Computed values

| compound | space group | theory | result |
|---|---|---|---|
| BeHCl | Cmc2$_{1}$, no. 36 | r2SCAN+rVV10 | Be-site V$_{zz}$ -0.24 ×10²¹ V/m²; EFG asymmetry parameter η at the Be site 0.98; Be quadrupolar coupling constant C$_{Q}$ (absolute value) 0.309 MHz; maximum beryllium nuclear quadrupole resonance (NQR) frequency 0.178 MHz; H-site V$_{zz}$ 1.48 ×10²¹ V/m²; EFG asymmetry parameter η at the H site 0.29 |
| Ca$_{3}$Sn$_{2}$O$_{7}$ | Cmc2$_{1}$, no. 36 | r2SCAN | second-order elastic constant C$_{44}$ 74.7 GPa; second-order elastic constant C$_{55}$ 76.5 GPa; second-order elastic constant C$_{66}$ 76.0 GPa |
| Sc4Au3Zn | R-3m | r2SCAN | atomic volume 19.2 Å^3/atom |
| AgRh$_{4}$Te$_{8}$ | F$\bar{4}$3m, no. 216 | r2SCAN+rVV10 | plasma energy ħω_p 2.47 eV; rms electron group velocity at E$_{F}$ 3.21 ×10⁵ m/s; resistivity–mean free path product (ρλ) 29.3 ×10⁻¹⁶ Ω m² |